Calculated properties

Task: estimate the PET-MAD-S 1.6 (machine-learned potential) result for Pb$_{3}$CdS$_{4}$ (P4/mmm).
Answer: lowest q = 0 optical phonon frequency ν$_{opt}$ (minus sign if imaginary) -59.40 cm⁻¹

Q: What does DFT-LDA give for Sc$_{2}$CoIn (P4/mmm) (remark: doubtful)?
A: The lowest q = 0 optical phonon frequency ν$_{opt}$ (minus sign if imaginary) is 98.00 cm⁻¹.

Task: estimate the HSE06 hybrid DFT result for HfPdMnGa (F-43m).
Answer: lowest q = 0 optical phonon frequency ν$_{opt}$ (minus sign if imaginary) 171.6 cm⁻¹

Q: What does MACE-MPA-0 (machine-learned potential) give for Co$_{4}$PtRh$_{3}$ (R3m)?
A: The lowest q = 0 optical phonon frequency ν$_{opt}$ (minus sign if imaginary) is 45.51 cm⁻¹.

Task: estimate the DFT-LDA result for CaGeSe$_{2}$ (Fd$\bar{3}$m).
Answer: lowest q = 0 optical phonon frequency ν$_{opt}$ (minus sign if imaginary) 65.41 cm⁻¹

Task: estimate the MACE-MPA-0 (machine-learned potential) result for HfZr$_{3}$O$_{8}$ (R$\bar{3}$m).
Answer: lowest q = 0 optical phonon frequency ν$_{opt}$ (minus sign if imaginary) 77.16 cm⁻¹

Q: What does PET-OMat-S (machine-learned potential) give for Mo$_{2}$RhAg$_{5}$ (Amm2)?
A: The lowest q = 0 optical phonon frequency ν$_{opt}$ (minus sign if imaginary) is -60.89 cm⁻¹.

Task: estimate the PET-OMat-S (machine-learned potential) result for BaSiS$_{3}$ (C2/m).
Answer: lowest q = 0 optical phonon frequency ν$_{opt}$ (minus sign if imaginary) 51.70 cm⁻¹

Q: What does PET-OMAD-S+D3(BJ) (machine-learned potential) give for Bi$_{7}$SbTe$_{12}$ (Pm)?
A: The lowest q = 0 optical phonon frequency ν$_{opt}$ (minus sign if imaginary) is 23.70 cm⁻¹.

Task: estimate the PET-MAD-S 1.6 (machine-learned potential) result for Bi$_{2}$InS$_{4}$I (C2/m).
Answer: lowest q = 0 optical phonon frequency ν$_{opt}$ (minus sign if imaginary) 33.52 cm⁻¹

Task: estimate the DFT (PBEsol) result for Li$_{2}$MgCdSb$_{2}$ (P$\bar{4}$m2).
Answer: lowest q = 0 optical phonon frequency ν$_{opt}$ (minus sign if imaginary) 56.63 cm⁻¹

Q: What does r2SCAN+D3(BJ) give for C$_{13}$H$_{17}$F$_{2}$N$_{5}$O$_{2}$Pt (P$\bar{1}$)?
A: The lowest q = 0 optical phonon frequency ν$_{opt}$ (minus sign if imaginary) is 34.33 cm⁻¹, the mean high-frequency relative permittivity is 3.023 and the zero-frequency electronic refractive index (directional average) is 1.739.

Task: estimate the r2SCAN meta-GGA result for Fe$_{2}$Cr$_{3}$O$_{12}$ (P2$_{1}$/c) (remark: not the ground state).
Answer: lowest q = 0 optical phonon frequency ν$_{opt}$ (minus sign if imaginary) 55.83 cm⁻¹

Task: estimate the DFT (PBEsol) result for Cd2Sn2AsSb3 (C2).
Answer: lowest q = 0 optical phonon frequency ν$_{opt}$ (minus sign if imaginary) 32.28 cm⁻¹

Q: What does DFT (PBEsol) give for AgRbK2Cl4 (P2/m)?
A: The lowest q = 0 optical phonon frequency ν$_{opt}$ (minus sign if imaginary) is -44.33 cm⁻¹, the mean high-frequency relative permittivity is 2.744, the absorption edge at α = 10 μm⁻¹ is 5.011 eV, the reflectance R at λ = 589 nm is 7.897 %, the n at 589 nm is 1.782 and the imaginary refractive index (589 nm) is 0.000.

Task: estimate the rVV10 result for C$_{5}$H$_{5}$NO$_{3}$S (P2$_{1}$/c).
Answer: lowest q = 0 optical phonon frequency ν$_{opt}$ (minus sign if imaginary) 21.73 cm⁻¹

Task: estimate the DFT (PBEsol) result for CsScS$_{2}$ (P6$_{3}$/mmc).
Answer: lowest q = 0 optical phonon frequency ν$_{opt}$ (minus sign if imaginary) 50.26 cm⁻¹

Task: estimate the PET-OMat-S (machine-learned potential) result for Ag5Pd3 (Amm2).
Answer: lowest q = 0 optical phonon frequency ν$_{opt}$ (minus sign if imaginary) 74.41 cm⁻¹

Task: estimate the rVV10 result for C$_{6}$H$_{8}$N$_{2}$O$_{2}$ (P2$_{1}$/c) (at 8 GPa).
Answer: lowest q = 0 optical phonon frequency ν$_{opt}$ (minus sign if imaginary) 82.89 cm⁻¹

Q: What does rVV10 give for C4H8N10O8 (P-1) (at 2 GPa)?
A: The lowest q = 0 optical phonon frequency ν$_{opt}$ (minus sign if imaginary) is 57.32 cm⁻¹.

Q: What does PET-OMAD-S (machine-learned potential) give for Si$_{7}$Ge$_{5}$ (Cm)?
A: The lowest q = 0 optical phonon frequency ν$_{opt}$ (minus sign if imaginary) is 57.03 cm⁻¹.

Task: estimate the DFT (PBEsol) result for CsLiHgTe$_{2}$ (I$\bar{4}$m2).
Answer: lowest q = 0 optical phonon frequency ν$_{opt}$ (minus sign if imaginary) 43.02 cm⁻¹

Q: What does DFT (PBEsol) give for AsSO (I4/mmm)?
A: The lowest q = 0 optical phonon frequency ν$_{opt}$ (minus sign if imaginary) is -188.4 cm⁻¹.

Q: What does MACE-MPA-0 (machine-learned potential) give for TiV$_{2}$Mo (Immm)?
A: The lowest q = 0 optical phonon frequency ν$_{opt}$ (minus sign if imaginary) is 196.6 cm⁻¹.

Task: estimate the rVV10 result for C16H4F6P2Se2 (P-1).
Answer: lowest q = 0 optical phonon frequency ν$_{opt}$ (minus sign if imaginary) 30.65 cm⁻¹

Task: estimate the MACE-MPA-0 (machine-learned potential) result for GdBi$_{2}$O$_{4}$Cl (P4/mmm).
Answer: lowest q = 0 optical phonon frequency ν$_{opt}$ (minus sign if imaginary) 54.63 cm⁻¹

Q: What does SevenNet-0+D3(BJ) (machine-learned potential) give for HfZrS$_{3}$Se (Pm)?
A: The lowest q = 0 optical phonon frequency ν$_{opt}$ (minus sign if imaginary) is 66.60 cm⁻¹.

Task: estimate the r2SCAN+rVV10 result for Fe2Ir4GaAl (P4/mmm).
Answer: lowest q = 0 optical phonon frequency ν$_{opt}$ (minus sign if imaginary) 102.7 cm⁻¹

Q: What does MACE-MPA-0 (machine-learned potential) give for Hf$_{2}$Si$_{3}$C$_{5}$ (I$\bar{4}$m2)?
A: The lowest q = 0 optical phonon frequency ν$_{opt}$ (minus sign if imaginary) is 56.18 cm⁻¹.

Q: What does DFT (PBEsol) give for Al6Sn5 (R-3c)?
A: The lowest q = 0 optical phonon frequency ν$_{opt}$ (minus sign if imaginary) is 12.42 cm⁻¹.

Task: estimate the SevenNet-0 (machine-learned potential) result for La$_{2}$PbTiO$_{6}$ (R3).
Answer: lowest q = 0 optical phonon frequency ν$_{opt}$ (minus sign if imaginary) 77.46 cm⁻¹

Q: What does SevenNet-l3i5 (machine-learned potential) give for MgSiS$_{3}$ (C2/c)?
A: The lowest q = 0 optical phonon frequency ν$_{opt}$ (minus sign if imaginary) is 84.88 cm⁻¹.